Task: estimate the HSE06 result for Cu in an interstitial position (Cu_i) in ordered Ga0.875Al0.125As (space group F-43m) (chemically ordered alloy, elemental reservoirs (Δμi = 0 for all species)) (remark: a lower state may be missing; not checked against measurements).
Answer: defect formation enthalpy with the Fermi energy at midgap 1.33 eV, favored charge state for the Fermi level at the gap center 1 e and formation energy in the +1 charge state with the Fermi level at the valence band maximum 0.59 eV

Q: What does r2SCAN+rVV10 give for a surface Si atom (bonded to 3 N, and to F of the adsorbate; 0.3 Å below the adsorbate-free surface's top heavy atom; one of 3 alike) beside the adsorbed product of the step WF5* → WF4* + F* (earlier: WF6 dissociates at its bond to F) on clean β-Si3N4(0001) slab (coverage = 0.67/nm2) (remark: the surface is metastable, as it has a lower form; the product may have lower forms)?
A: The shortest Si–N bond length is 1.72 Å, the d_max(Si–N) is 1.77 Å and the silicon–fluorine bond distance to the adsorbate is 1.58 Å.

Q: What does r2SCAN molecular dynamics give for one impact of a neutral 50 eV Ar atom on bare Si(100), with buckled dimers (p(2×2)) (incident at 30° from the normal, on a line that passes 0.69 Å from Si at the top and 1.27 Å from Si 1.4 Å below the top, slab at 0 K, depths below the host's highest atom, negative above it) (remark: one trajectory, not a mean)?
A: The instantaneous slab kinetic energy (t = 24.8 fs) is 24.66 eV, the instantaneous slab kinetic energy (t = 32.3 fs) is 28.00 eV, the instantaneous slab kinetic energy (t = 94.3 fs) is 19.11 eV, the instantaneous slab kinetic energy (t = 229.3 fs) is 14.08 eV, the instantaneous slab kinetic energy (t = 376.3 fs) is 13.12 eV and the instantaneous slab kinetic energy (t = 520.3 fs) is 10.54 eV.

Task: estimate the r2SCAN result for one impact of a neutral 50 eV Ar atom on bare amorphous Al2O3 (incident along the normal, on a line that passes 0.83 Å from O 1.5 Å below the top and 1.21 Å from Al 1.9 Å below the top, slab at 0 K) (remark: not checked against measurements; one trajectory, not a mean; a learned potential made the glass).
Answer: energy of the relaxed slab containing the Ar, plus the ejecta at rest, minus that of the untouched slab and the free projectile 4.27 eV

Q: What does harmonic transition-state theory on r2SCAN+rVV10//rev-vdW-DF2 give for CoCl2* + H* → CoCl* + HCl* on Co/Si-terminated CoSi(100) with 15.4 H/nm² precoverage (supercell area of 1.17 nm²) (remark: the same calculation in rev-vdW-DF2 missed its lab check on clean surfaces' barriers; the energy of spin polarization is rev-vdW-DF2's; the program warned about an electronic state; no saddle, and the path may rise further; the slab's lower magnetic state isn't used)?
A: The log10(k_rev/s⁻¹) at 300 °C, per site at unit coverages is 4.7.

Task: estimate the RPBE//rev-vdW-DF2 result for the reaction Si2H6* → 2 SiH3* on Si-terminated C54-TiSi2(111) precovered with 1.7 C6H6 per nm² (supercell area of 1.82 nm²) (remark: an adsorbed state may be short-lived; it may split as it lands; the saddle is mainly another motion than the bond's breaking; further bonds break past the saddle; the reactant is unbound in this method, so this means little).
Answer: transition-state energy relative to the adsorbed reactant 0.39 eV

Q: What does RPBE//rev-vdW-DF2 give for cyclo[CH2CH2CH2CH2CH]* + * → cyclo[CH2CH2CH2CHCH]* + H* on RuAl(110) (Al/Ru-terminated)?
A: The transition-state energy relative to the adsorbed reactant is 0.10 eV.

Q: What does harmonic transition-state theory on r2SCAN+rVV10//rev-vdW-DF2 give for the reaction Si2Cl6* → 2 SiCl3* on Si-terminated IrSi(011) (axes b < a < c) precovered with 7.6 Cl per nm² (supercell area of 1.57 nm²) (remark: the same calculation in rev-vdW-DF2 missed its lab check on clean surfaces' barriers; the layer rearranges into a higher form than its reference, and a lower one may exist; only an estimate, as no saddle converged; may be too fast, as any rise to the separated fragments isn't counted)?
A: The 200 °C forward rate constant, log10(k/s⁻¹) is -29.4, the 300 °C forward rate constant, log10(k/s⁻¹) is -22.3, the 400 °C forward rate constant, log10(k/s⁻¹) is -17.3 and the log10 γ (reaction probability per gas-phase collision with the surface, no blocking by the layer, 300 °C) is -35.6.

Q: What does HSE06-D3(BJ)//r2SCAN+rVV10 give for the reaction Mg-O-H* + TiCl4 → Mg-O-TiCl3* + HCl (next cycle's ligand exchange; following O-H* + MgCp2 → O-Mg(C5H5)* + CpH and then O-Mg(C5H5)* + H2O → O-Mg(OH)* + CpH; the grafted Mg is bonded to two O and one OH of the surface) on SiO2(101) (α-cristobalite, 4.9 single silanols/nm²) (cell area 1.63 nm²) (remark: the reference surface relaxed to a lower form; the starting fragment isn't quite the equation's)?
A: The vacuum-referenced LUMO level of the slab after the step and desorption of any gaseous product is -3.23 eV.

Q: What does RPBE//rev-vdW-DF2 give for COOH* on Ru(0001) bearing 1.3 pre-adsorbed 1,3-cyclohexadiene (chd) molecules per nm² (1.59 nm² cell, chd: 1,3-cyclohexadiene) (remark: the same calculation in rev-vdW-DF2 missed its lab check on clean surfaces; the search may have missed a lower arrangement of the layer; the clean surface's cell may differ in width)?
A: The adsorption energy difference from the bare surface (positive if weaker) is 0.14 eV.

Task: estimate the rev-vdW-DF2 result for inward diffusion of F at the Cu(111) surface (the most weakly bound atom of an adsorbed layer of 5.9 F atoms/nm² (3 per cell), with the others left on the surface, from its most stable site on the surface to that up to 2.15 Å deep) (remark: not checked against measurements; a lower route may have been missed; the saddle leads to a state with another adatom moved).
Answer: effective barrier for the overall process, ZPE not included 2.30 eV

Task: estimate the r2SCAN result for vacancy-mediated migration of K in Rh (elemental rhodium) (space group Fm-3m) (substitutional on the Rh site, paired with V_Rh).
Answer: Bader charge of K in the lowest-energy configuration 0.58 e, magnetic moment of K in the lowest-energy state 0 μB, defect-induced volume change upon relaxation, lowest-energy state 4.6 Å^3 and shortest K–Rh interatomic distance in the most stable configuration 2.61 Å